DFT results

Compound	Symmetry	Case	Method	Remark	Result
Sr₃TiSnO₇	I4mm, no. 107	-	HSE06	-	effective mass of electrons 0.66 m_0
In3AlGaPAs4	C2	-3% biaxial strain in the (100) plane	PBE0-1/3	doubtful: the cell may not be fully relaxed	theoretical Eg 2.28 eV
Ti₃Co₃GeSi₂	P6̄, no. 174	+1.5% uniaxial strain parallel to [0001]	TPSS	-	electronic density of states near the Fermi level (within about 0.2 eV) 0.701 states/eV per atom
Sr₂ScNbO₆	C2/m, no. 12	-	MACE-MPA-0 (machine-learned potential)	-	average volume per atom 13.6 Å^3/atom